Calculations on an O atom (of a hydroxyl; neighbours Ga at 1.99 Å (which has 5 O), Zn at 2.07 Å (5 O), Zn at 2.16 Å (3 O); H at 0.973 Å; 0.97 Å from the defect) at interstitial H (charge -1; as a hydroxyl; nearest metals Zn at 2.5 Å, Ga at 2.5 Å, Zn at 2.6 Å, Ga at 2.8 Å and Ga at 3.0 Å) in amorphous GaZnO_x (Ga/Zn = 5/1) with LAK on r2SCAN geometries (remark: such values missed their lab check; a learned potential made the glass; metals trap two of the electrons) yield a quadrupole coupling C_Q of ¹⁷O of -6.56 MHz and a field-gradient asymmetry η of 0.23. Calculations on an O atom (bonded to 3 Ga; 3.85 Å from the defect) at interstitial H (charge +1; as a hydroxyl; nearest metals Ga at 2.5 Å, In at 2.6 Å, Ga at 2.6 Å, Ga at 2.7 Å and In at 2.8 Å) in amorphous InGaO_x (In/Ga = 1/5) with HSE06 on r2SCAN geometries (remark: such values missed their lab check; a learned potential made the glass) yield a quadrupole coupling C_Q of ¹⁷O of 6.10 MHz.